DFT results

Crystal & Space group & System & Method & Remark & Result \\
\hline
RuZnSn & I4/mmm & 119Sn Mössbauer spectrum & r²SCAN & - & δ_IS (Sn, rel. to CaSnO3 or SnO2) 1.68 mm/s; electric quadrupole splitting at the tin nucleus 0.26 mm/s; V_zz(Sn) -3.12 ×10²¹ V/m²; tin electric field gradient (EFG) asymmetry parameter 0.00 \\
InCuY2 & Fm-3m & - & r²SCAN & - & nearest-neighbour bond length d(Y–Cu) 3.15 Å; nearest-neighbour bond length d(Y–In) 3.15 Å \\
ordered Rb0.8Na0.2I & R-3m & - & r²SCAN+rVV10 & - & calculated smallest direct gap 4.30 eV; calculated fundamental gap including spin–orbit effects 4.01 eV \\
Sr2AgNaCl6 & R3 & - & r²SCAN+rVV10 & - & occupation n_4d per Ag atom 9.9; occupied Ag 4d band centre relative to the VBM -1.32 eV; occupation n_3p per Cl atom 5.8; occupied Cl 3p band centre relative to the VBM -2.28 eV \\
SnCo2La2 & Cmmm & - & r²SCAN & - & Co-projected spin moment magnitude from a calculation with spin-orbit coupling 1.64 Bohr magnetons \\
Cu4Pt3Ti2 & C2/m & - & r²SCAN & - & V_zz(Ti) 3.38 ×10²¹ V/m²; titanium electric field gradient (EFG) asymmetry parameter 0.08; unsigned quadrupole coupling constant (QCC) of Ti 20.2 MHz; highest ν_NQR(Ti) 4.33 MHz \\
BiPd2Ba2 & C2/c & - & r²SCAN+rVV10 & - & V_zz(Ba) 8.50 ×10²¹ V/m²; barium electric field gradient (EFG) asymmetry parameter 0.72; unsigned quadrupole coupling constant (QCC) of Ba 48.5 MHz; highest ν_NQR(Ba) 26.3 MHz; V_zz(Pd) 14.8 ×10²¹ V/m²; palladium electric field gradient (EFG) asymmetry parameter 0.43 \\
SnIn2 & I4/mmm & - & r²SCAN & - & volume per atom 26.8 A^3/atom \\
Pt3PdZr4 & Pm & - & r²SCAN & - & volume per atom 19.1 A^3/atom \\
Sc3Zr3IrTe2 & P-62m & - & r²SCAN & - & worst-axis resistivity scaling figure of merit ρ_0 × λ 50.8 ×10⁻¹⁶ Ω m²; spin polarization P of the electric current 10 % \\
Al3Ag7 & Pmm2 & - & r²SCAN & - & ε″ (interband, 0.5 eV) 156; ε″ (interband, 0.75 eV) 105; ε″ (interband, 1 eV) 56; ε″ (interband, 1.25 eV) 30; ε″ (interband, 1.5 eV) 24; ε″ (interband, 2 eV) 18 \\
Sr2MnRh2 & Immm & - & r²SCAN & - & mean net atomic charge of Sr from Bader analysis 1.25 e; mean net atomic charge of Mn from Bader analysis 0.29 e; mean net atomic charge of Rh from Bader analysis -1.39 e \\
TiNi4Ir & F-43m & 193Ir Mössbauer spectrum & r²SCAN & - & chemical isomer shift of Ir relative to iridium metal 0.40 mm/s; electric quadrupole splitting at the iridium nucleus 0.00 mm/s \\
LaTlK2I6 & R3 & - & r²SCAN+rVV10 & - & mean net atomic charge of K from Bader analysis 0.84 e; mean net atomic charge of Tl from Bader analysis 0.62 e; mean net atomic charge of La from Bader analysis 1.90 e; mean net atomic charge of I from Bader analysis -0.70 e \\
C22H20N2O3 & P1 & - & r²SCAN+rVV10 shifted to the HSE06 gap & - & refractive index at 589 nm at 45° to the c axis 1.73; n (λ = 589 nm, E at 49° to b) 1.77; refractive index at 589 nm in a direction 34° from the a axis 1.84 \\
BaCu3Al2 & Cmcm & - & r²SCAN & - & C44 53.6 GPa; C55 30.4 GPa; C66 28.7 GPa \\
Au3PdSc4 & Pmmm & - & r²SCAN & - & C11 155 GPa; C12 99.0 GPa; C13 98.3 GPa; C22 176 GPa; C23 77.9 GPa; C33 177 GPa \\
ZrCdRbF7 & Cmcm & - & r²SCAN & - & V_zz(Zr) 2.17 ×10²¹ V/m²; zirconium electric field gradient (EFG) asymmetry parameter 0.98; unsigned quadrupole coupling constant (QCC) of Zr 9.21 MHz; highest ν_NQR(Zr) 2.44 MHz \\
Fe8Mo3Hf & P3m1 & - & r²SCAN & - & Hf 5d partial density of states at the Fermi level per eV per Hf atom 0.45; Mo 4d partial density of states at the Fermi level per eV per Mo atom 0.87; Fe 3d partial density of states at the Fermi level per eV per Fe atom 0.47 \\
ordered Na0.5Li0.5CuF4 & I422 & - & r²SCAN shifted to the HSE06 gap & - & optical absorption edge at 1 μm⁻¹ (direct transitions only) 4.04 eV; calculated absorption threshold measured from the band-gap energy 0.20 eV; optical absorption edge at 10 μm⁻¹ (direct transitions only) 4.15 eV; coefficient of direct absorption for 589 nm light 0.00 per μm; ideal solar cell efficiency for a 0.5 μm thick absorber with direct absorption only 0.0 % \\
AlTlBr4 & P2/c & - & r²SCAN+rVV10 & - & volume per atom 33.2 A^3/atom \\
CrNaP2Se6 & C2 & - & HSE & - & calculated electronic band gap 1.93 eV \\
RuGdB2 & Pnma & - & r²SCAN & metallic, and in good metals electrons carry most of the heat & Pugh ratio (K/G) 1.65; compressional wave velocity 5.99 km/s; v_t 3.46 km/s; average sound velocity 3.85 km/s; Debye temp. 492 K; minimal lattice thermal conductivity (k_min) 1.3 W/(m K) \\
AlRu2YC & Cmcm & - & r²SCAN & - & ε_1 at 633 nm -0.11; imaginary relative permittivity (2nk) at 633 nm 19 \\